crystal  space group  case  method  remark  result  lab value
hexagonal CrIr3(0001)  P6_3/mmc, hexagonal  -  r2SCAN  -  r2SCAN E_ads(H2O, molecular) -0.71 eV  -
tetragonal AlCu2NiS4  I-4, tetragonal  -  r2SCAN  -  bulk modulus K 89 GPa  -
TiAs2  Pnma  -  r2SCAN  -  magnetic moment 0.00 μB per atom  -
monoclinic SSiTe  P2_1/c, monoclinic  -  HSE06+D3  -  computed Eg 2.50 eV  -
tetragonal cerium(IV) orthosilicate  I4_1/amd, tetragonal  -  DD-r2SCANH with spin-orbit coupling  -  DD-r2SCANH minimum direct gap minus fundamental gap 0.06 eV  -
rhombohedral Ag2FPt  R3m, rhombohedral  -  r2SCAN  -  magnetic moment 0.00 μB per atom  -
V4SiC3  P63/mmc  (10-10) surface  r2SCAN  on (10−10), O next to V, H to C and V  r2SCAN H2O* dissociation barrier 0.74 eV; r2SCAN activation energy for H2O dissociation from the gas phase 0.00 eV; r2SCAN saddle-point energy for H2O dissociation 0 eV  -
triclinic Hf15O48Sr16Te  P1, triclinic  compare: mixture  PBEsol  -  volume calculated with the PBEsol functional 13.55 Å³/atom; E_f (PBEsol) -3.321 eV atom⁻¹  -
hexagonal AgAsLi2Sr2Te2  P6_3/mmc, hexagonal  -  r2SCAN  -  electronic part of the relative permittivity at the r²SCAN level 7.49  -
CuSbSe  Cm  -  r2SCAN  -  formation enthalpy -0.14 eV atom⁻¹  -
trigonal Al4C4Th  P-3m1, trigonal  -  HSE06  -  computed Eg (direct) 0.97 eV; computed band gap in the presence of spin-orbit coupling 0.33 eV  -
monoclinic NbTe4Ti  C2/m, monoclinic  spin polarization neglected  r2SCAN+D4  -  formation enthalpy -0.69 eV atom⁻¹  -
hexagonal Mo5N3  P6_3/mmc, hexagonal  -  r2SCAN  -  magnetic moment 0.00 μB per atom  -
Li2CuAsS4  I-4  -  DD-r2SCANH with spin-orbit coupling  -  computed Eg 2.64 eV  -
laitakarite (Bi4SSe2)  -  -  r2SCAN+rVV10  -  crystal density 8.13 g/cm^3; signed distance to the hull of all other phases (positive above) 11 meV/atom; cohesive energy Ec 2.97 eV atom⁻¹; N(EF) 0.08 per eV per atom  density = 7.93 g/cm³ (laitakarite)
tetragonal As4BeSi2Zn  P-42c, tetragonal  -  DD-RSH-CAM with spin-orbit coupling  -  computed Eg 1.18 eV  -
Aurivillius-phase strontium bismuth tantalum oxide(311)  Cmc2_1, orthorhombic  -  r2SCAN  -  surface energy per unit area 1.01 J/m²  -
CoThN  P42/mmc  -  r2SCAN  -  computed Eg 0.00 eV  -
triclinic Ge2O7Sn2  P-1, triclinic  -  r2SCAN  -  G 41 GPa; modulus of elasticity in tension 106 GPa  -
triclinic Bi2Cd3F10O  P1, triclinic  -  DD-r2SCANH with spin-orbit coupling  -  DD-r2SCANH minimum direct gap minus fundamental gap 0.12 eV  -
monoclinic B3CrMn2O9  C2/c, monoclinic  -  HSE06  -  cell volume per atom 8.9 Å³/atom  -
Bi23MoSe30S6  Cm  -  HSE06  -  computed Eg 0.36 eV  -
hexagonal Cl3La3O6Re  P6_3/m, hexagonal  -  r2SCAN+rVV10  -  largest site-resolved magnetic moment 0.46 Bohr magnetons; magnetisation μ0M 0.00 T; energy advantage of parallel spin alignment over the best alternative arrangement -3 meV per magnetic atom  -
monoclinic HNi2Sc3Zr3  Cm, monoclinic  -  r2SCAN  the magnetic order is undecided  largest site-resolved magnetic moment 0.09 Bohr magnetons; magnetisation μ0M 0.05 T; magnitude of the spin polarization at the Fermi level 3 %  -